[DFT (r2SCAN)] near-interfacial As vacancy in the HfO₂/InAs(001) heterostructure (In-terminated substrate), site 8.1 Å inside InAs from interface 1, where the upper (001) face of InAs, terminated by cations, meets HfO₂, with 4 In nearest neighbours (remark: one site in one model; one charge is only metastable; the same calculation in HSE06 missed its lab check): E_t − E_v (+3/+2), InAs = 0.07 eV, E_t − E_v (+3/+1), InAs = -0.18 eV, E_t − E_v (+2/+1), InAs = -0.43 eV, E_t − E_v (+1/0), InAs = 0.49 eV, E_t − E_v (+1/-1), InAs = 0.42 eV, E_t − E_v (0/-1), InAs = 0.36 eV